Computed values

r²SCAN predicts that triclinic Mg2S2Cl3 in P-1, #2 has a formation enthalpy of -1.6 eV/atom.
r2SCAN+rVV10 predicts that rhombohedral CsY4Bi3Te2 in R-3m, #166 has a formation enthalpy of -1.3 eV/atom.
r²SCAN predicts that Ca2Pb3O8 in C2/m has a formation enthalpy of -1.7 eV/atom.
r²SCAN gives Ba6Ca6Mg(CO3)13 in R3 a formation enthalpy of -2.4 eV/atom.
r²SCAN gives trigonal PtTi2O6 in P-31m, #162 a formation enthalpy of -2.3 eV/atom.
r²SCAN predicts that tetragonal Ta6Ni11CuHg2 in P4mm, #99 has a formation enthalpy of -0.2 eV/atom.
HSEsol predicts that tetragonal ScTaN in P4/nmm, #129 has a formation enthalpy of -1.4 eV/atom.
r²SCAN gives rhombohedral Ti3Au2C2 in R-3m, #166 a formation enthalpy of -0.8 eV/atom.